Simulation summary

- zinc-blende GaAs [F-43m], Mg on Ga's site, charge -1, no free-carrier scattering, 1e20 defects/cm³: PBEsol (partly with r2SCAN force constants) + T-matrix and Boltzmann transport (remark: the same calculation in r2SCAN missed its lab check on dopants that give free carriers; the defect's scattering is probably a little low) mean phonon-defect scattering rate (0.5 THz) 0.036 ns⁻¹, mean phonon-defect scattering rate (1 THz) 0.74 ns⁻¹, mean phonon-defect scattering rate (1.5 THz) 9.5 ns⁻¹, mean phonon-defect scattering rate (2 THz) 38 ns⁻¹, mean phonon-defect scattering rate (3 THz) 24 ns⁻¹, mean phonon-defect scattering rate (4 THz) 6.1 ns⁻¹
- diamond cubic Si [Fd-3m], N on Si's site, charge -1, N relaxed off the site, no free-carrier scattering, 1e20 defects/cm³: HSE06 (partly with r2SCAN force constants) + T-matrix and Boltzmann transport (remark: the same calculation in r2SCAN missed its lab check on dopants that give free carriers; from a small supercell, whose images affect the defect strongly) mean phonon-defect scattering rate (1 THz) 0.41 ns⁻¹, mean phonon-defect scattering rate (1.5 THz) 2.8 ns⁻¹, mean phonon-defect scattering rate (2 THz) 15 ns⁻¹, mean phonon-defect scattering rate (3 THz) 230 ns⁻¹, mean phonon-defect scattering rate (4 THz) 87 ns⁻¹, mean phonon-defect scattering rate (6 THz) 130 ns⁻¹
- wurtzite ZnO [P63mc], Fe on Zn's site, charge +1, 5 unpaired electrons, no free-carrier scattering, 1e20 defects/cm³: r2SCAN + T-matrix and Boltzmann transport (remark: this method missed its lab check on dopants that give free carriers; the defect's scattering is probably a little low; leaves out scattering by the defect's spin or reorientation) mean phonon-defect scattering rate (1.5 THz) 0.28 ns⁻¹, mean phonon-defect scattering rate (2 THz) 0.94 ns⁻¹, mean phonon-defect scattering rate (3 THz) 9.9 ns⁻¹, mean phonon-defect scattering rate (4 THz) 17 ns⁻¹
- C [#227], substitutional Cl dopant, 1 × 10^20 defects per cm^3, each with charge -1 and 2 unpaired electrons, no phonon scattering by free carriers: PBEsol (partly with r2SCAN force constants) + T-matrix and Boltzmann transport (remark: the same calculation in r2SCAN missed its lab check on dopants that give free carriers; leaves out scattering by the defect's spin or reorientation; from a small supercell, whose images affect the defect strongly; the force constants are rough) mean phonon-defect scattering rate (4 THz) 1.0 ns⁻¹, mean phonon-defect scattering rate (6 THz) 12 ns⁻¹, mean phonon-defect scattering rate (8 THz) 240 ns⁻¹, mean phonon-defect scattering rate (12 THz) 120 ns⁻¹, mean phonon-defect scattering rate (16 THz) 160 ns⁻¹, mean phonon-defect scattering rate (24 THz) 140 ns⁻¹